Formula & Symmetry & Case & Method & Remark & Result \\
\hline
Ba2CrVSO5 & I4mm & - & PBEsol & not the ground state & maximum spin magnetic moment on a single atom 2.325 μ_B \\
AgCuF6 & R-3 & biaxial ε∥ = -1.2%, (11-20) plane & PBEsol & - & maximum spin magnetic moment on a single atom 0.634 μ_B; strain energy 0.990 meV atom⁻¹; avg. in-plane stress (+ = tension) -0.996 GPa \\
BaSrCaFeO5 & Imm2 & P = 8 GPa & PBEsol+SOC & doubtful & maximum spin magnetic moment on a single atom 1.871 μ_B \\
α-molybdenum(III) chloride & - & - & LC-ωPBE & - & maximum spin magnetic moment on a single atom 2.152 μ_B \\
Rb2CuF5 & P4/mmm & - & r2SCAN+rVV10 & not the ground state & maximum spin magnetic moment on a single atom 1.203 μ_B \\
Cs2KCuF6 & Fm-3m & - & r²SCAN & - & maximum spin magnetic moment on a single atom 1.227 μ_B \\
calcium ferrate(VI) & I-4 & in the CaRuO4 lattice & PBEsol & - & maximum spin magnetic moment on a single atom 1.176 μ_B \\
iron dioxide & P4_2nm & ε_[100] = +1.6%, uniaxial & mTASK & - & maximum spin magnetic moment on a single atom 3.410 μ_B \\
CdVO3 & Cmcm & - & r²SCAN & - & maximum spin magnetic moment on a single atom 0.789 μ_B \\
RbCrS2 & R3m & biaxial ε∥ = -1%, (10-10) plane & MS-PBEl & - & maximum spin magnetic moment on a single atom 3.049 μ_B; strain energy 1.635 meV atom⁻¹; avg. in-plane stress (+ = tension) -1.189 GPa \\
Cs2NiF5 & P4/mmm & - & HSE06 & - & maximum spin magnetic moment on a single atom 0.881 μ_B \\
CaVO3 & Cmcm & - & LDA & - & maximum spin magnetic moment on a single atom 1.090 μ_B \\